DFT results

DFT-PBEsol predicts that TiHfSr<sub>2</sub>O<sub>6</sub> (space group P4/mmm) (-2.4% biaxial strain in the (001) plane) has a strain normal to the (001) plane of 1.275 %.
DFT-PBEsol gives NiCoSi<sub>4</sub> (space group P4/mmm) (-1.5% biaxial strain in the (001) plane) a strain normal to the (001) plane of 1.847 %.